Calculated properties

1. intermetallic AgAu14Bi [P4/mmm]: r²SCAN states at the Fermi level per eV per atom of its element (Ag 4d) 0.056, states at the Fermi level per eV per atom of its element (Au 5d) 0.092, states at the Fermi level per eV per atom of its element (Bi 6s) 0.039, states at the Fermi level per eV per atom of its element (Bi 6p) 0.57
2. intermetallic SrY5 [Cm]: r²SCAN field gradient Vzz (Sr) 2.33 ×10²¹ V/m², field gradient's asymmetry (Sr) 0.80, quadrupole coupling size (Sr) 17.2 MHz, highest NQR line (Sr) 2.72 MHz
3. intermetallic HoNiSn [P-62m]: r²SCAN colour CIELAB (L*) 76, colour CIELAB (a*) 7, colour CIELAB (b*) 5, colour CIELAB (C*) 9
4. YTaFe [P4/nmm]: r²SCAN formation energy 0.1 eV/atom
5. intermetallic NbCo4Ga [F-43m]: r²SCAN interband ε2 (0.5 eV) 77, interband ε2 (0.75 eV) 79, interband ε2 (1 eV) 74, interband ε2 (1.25 eV) 46, interband ε2 (1.5 eV) 37, interband ε2 (2 eV) 23
6. neodymium iron boride (NdFe4B4) [P4_2/n]: r²SCAN nearest neighbours (B–B) 1.75 Å, nearest neighbours (Fe–B) 2.02 Å, nearest neighbours (Nd–B) 2.79 Å
7. intermetallic ZrTa2Tc3 [P4/mmm]: r²SCAN states at the Fermi level 0.46 per eV per atom
8. niobium gold carbide (Nb2AuC) [R3m]: r²SCAN shear modulus 66.8 GPa, Young's modulus 181 GPa, Poisson ratio 0.35, density 11 g/cm³, hydrostatic bulk modulus 200 GPa, universal anisotropy index 0.18
9. BaSm2Te4 [Pnma]: r2SCAN+rVV10 mean Bader charge (Ba) 1.42 e, mean Bader charge (Sm) 1.77 e, mean Bader charge (Te) -1.24 e
10. CaH4O8P2 [P-1]: r²SCAN mean Bader basin volume (Ca) 12.1 Å³, mean Bader basin volume (H) 1.4 Å³, mean Bader basin volume (P) 2.8 Å³, mean Bader basin volume (O) 15.9 Å³
11. ordered Ta0.75Nb0.25Fe2 [R3m]: r²SCAN electrons per atom (filled shells, Ta 5d) 4.1, band centre from the Fermi level (filled shells, Ta 5d) -2.56 eV, electrons per atom (filled shells, Nb 4d) 4.4, band centre from the Fermi level (filled shells, Nb 4d) -2.35 eV, electrons per atom (filled shells, Fe 3d) 6.7, band centre from the Fermi level (filled shells, Fe 3d) -2.73 eV
12. Np2ZrS6 [C2/m]: HSE06 theoretical least direct gap 1.90 eV